Computed values

We ran DFT (r2SCAN) on the S-decorated (001) Σ5 twist GB in BCC Mo (solute in interstitial positions, 1.01 per nm² of boundary area) and found that its shortest S-Mo distance is 2.33 Å, its Bader charge of the S solute is -1.25 e and its expansion normal to the boundary, relative to the clean one is 0.12 Å.